Calculated properties

1. Al(CH₃)₂I on Al/Cu-terminated η2-CuAl(001) (axis setting b < c < a): detailed balance with unit sticking on RPBE//rev-vdW-DF2 (remark: the same calculation in rev-vdW-DF2 missed its lab check on binding energies) lg(k_des/s⁻¹) at T = 200 °C 10.7, lg(k_des/s⁻¹) at T = 300 °C 12.0, lg(k_des/s⁻¹) at T = 400 °C 12.8
2. adsorbed AlI on Al-terminated NiAl(100): detailed balance with unit sticking on rev-vdW-DF2 (remark: this method missed its lab check on binding energies) lg(k_des/s⁻¹) at T = 200 °C -12.3, lg(k_des/s⁻¹) at T = 300 °C -7.3, lg(k_des/s⁻¹) at T = 400 °C -3.9